Within r²SCAN ΔSCF on r²SCAN+rVV10 geometries, a surface O atom (bonded to H and 2 La; donating an H bond to O; 0.1 Å above the adsorbate-free surface's top heavy atom) beside the adsorbed product of the step O-Zr(NEtMe)3* + H2O → O-Zr(NEtMe)2(OH)* + HNEtMe (earlier: Zr(NEtMe)4 binds at O-H and loses NEtMe as HNEtMe) on hydroxylated hexagonal La2O3(0001), with 10.0 OH per nm² (coverage 0.83 per nm²) (remark: its lab check passed, but had no case like this; one of several forms of this termination; the surface is metastable, as it has a lower form; the product may have lower forms; a little less sure, as it converged slowly) is found to have a binding energy Eb of the oxygen 1s level with respect to the vacuum level of the surface without adsorbates (calibrated to one measured line) of 533.47 eV.
Within HSE06 ΔSCF on r²SCAN+rVV10 geometries, an O atom (bonded to C and Hf; accepting an H bond from O; one of 4 alike) of intact adsorbed Hf(OiPr)4 on amorphous SiO₂ with a surface OH density of 4.1 nm⁻² (coverage 0.34 per nm²) (remark: its lab check passed, but had no case like this; one small patch, and a learned potential made the glass; the surface is metastable, as it has a lower form; at best metastable, as a reacted form is lower) is found to have a binding energy Eb of the oxygen 1s level with respect to the vacuum level of the surface without adsorbates (calibrated to one measured line) of 536.32 eV and an O 1s chemical shift referenced to the substrate's own O 1s line of -1.85 eV.